Calculated properties

Calculations on a Ga atom (bonded to 4 O at 1.83 to 1.87 Å) (the lower in coupling of 2 such) in a-InGaZnO4 (low density, 4.75 g/cc) (defect-free, quenched sample 6) with r2SCAN (remark: such values missed their lab check; a learned potential made the glass) yield a quadrupole coupling C_Q of ⁷¹Ga of 9.6 MHz and a field-gradient asymmetry η of 0.81.